First-principles data

TiSiC2 in P3m1, +0.8% biaxial strain in the (11-20) plane; DFT-PBEsol; min. optical phonon freq. at Γ (imag. as negative): 197.3 1/cm